{"formula": "CoSi2", "sg": "Fm-3m", "case": "CaF2 prototype, uniform dilation under tensile load", "xc": "r²SCAN", "d(Co–Si) of the most stretched bond at mean linear strain ε = 0% [angstrom]": 2.300, "d(Co–Si) of the most stretched bond at mean linear strain ε = 0.8% [angstrom]": 2.319, "d(Co–Si) of the most stretched bond at mean linear strain ε = 2% [angstrom]": 2.346, "d(Co–Si) of the most stretched bond at mean linear strain ε = 4% [angstrom]": 2.393, "d(Co–Si) of the most stretched bond at mean linear strain ε = 6% [angstrom]": 2.439, "d(Co–Si) of the most stretched bond at mean linear strain ε = 8% [angstrom]": 2.485}